Crystal & Symmetry & System & Method & Remark & Result \\
\hline
cubic GaP & - & O_P–V_Ga center, defect charge -2, point group C3v & PBEsol at r2SCAN's lattice & the cell may be too small & average distance between the defect O and its 3 neighbouring Ga atoms in a supercell of 64 lattice sites sampled at a single k-point 2.001 Å \\
zinc-blende GaAs & F-43m & Be on Ga's site next to O on As's site, charge 0, C3v symmetry & HSE06 at r2SCAN's lattice & - & average distance between the defect O and its 3 neighbouring Ga atoms in a supercell of 64 lattice sites sampled at a single k-point 2.012 Å; average distance between the defect Be and its 3 neighbouring As atoms in a supercell of 64 lattice sites sampled at a single k-point 2.208 Å \\